First-principles data

Compound	Symmetry	Theory	Remark	Density ρ [g/cm³]	observed
Ba3Nb2O7	Cmmm, #65	r2SCAN+rVV10	-	6.52	-
MgRhPtGa	F-43m, #216	DFT (r2SCAN)	elastically unstable	11.4	-
Ba3Ti2O6	I4/mmm	r2SCAN+U	-	5.76	-
Pd2ZrGa	Fm-3m, #225	DFT (r2SCAN)	-	9.42	-
Au2In2Bi	Cmc21, #36	DFT (r2SCAN)	elastically unstable	11.7	-
BaBiBS4	C2/m, #12	DFT (r2SCAN)	-	4.50	-
Ba2YMoO6	P21/c	r2SCAN+U	-	6.19	-
Y2Cu4Ge3Si	P-4m2, #115	DFT (r2SCAN)	-	6.84	-
Sc3Zn3Ga	Imm2, #44	DFT (r2SCAN)	-	5.18	-
Sr2TiSnO6	C2/m	DFT (r2SCAN)	-	5.78	-
SrTiO3	P63/mmc	DFT (r2SCAN)	-	4.94	SrTiO3 (Pm-3m): density 5.13 g/cm³ (specific gravity)
Sm3ONSe2	C2/m, #12	DFT (r2SCAN)	4f levels left out	6.83	-
Ti2VO6	P42/mnm, #136	r2SCAN+U	-	4.37	-
YbAg2	I4/mmm, #139	DFT (r2SCAN)	-	10.1	-
CrHfVO6	P42nm, #102	r2SCAN+U	-	6.53	-
Pd2S3	Pmmn, #59	r2SCAN+rVV10	elastically unstable	4.84	-
AgGa5	P4/mmm, #123	DFT (r2SCAN)	-	7.23	-
Ag2TiF8	P-3m1, #164	DFT (r2SCAN)	elastically unstable	4.51	-
WMo2Te2Se4	P3m1	r2SCAN+rVV10	-	7.64	-
NaOCN	R3m, #160	DFT (r2SCAN)	elastically unstable	1.94	density 1.937 g/cm³ (F5_1 type)
CrNbVO6	P42nm, #102	r2SCAN+U	-	5.13	-
Ni2MnIrO8	Cmmm	r2SCAN+U	-	6.84	-
V2MnNiIr2Al2	P-4m2, #115	DFT (r2SCAN)	-	10.2	-
Cu2AuSbS4	I-42m, #121	DFT (r2SCAN)	-	5.77	-
V6GaSb	Pm-3, #200	DFT (r2SCAN)	-	7.26	-
BaLaMnS4	Cmcm, #63	DFT (r2SCAN)	-	4.59	-
Sr2Ca(BO3)2	R-3m	DFT (r2SCAN)	-	3.91	-
BaLaMgNbO6	F-43m, #216	DFT (r2SCAN)	-	6.24	-
TlCu6S4	I4/mmm, #139	DFT (r2SCAN)	-	6.46	-
Sr5Ru4O15	P-3c1, #165	DFT (r2SCAN)	-	5.98	-
SrCuF5	C2/c, #15	DFT (r2SCAN)	-	3.83	-
Ba5Sr6Ca	Immm, #71	DFT (r2SCAN)	-	2.91	-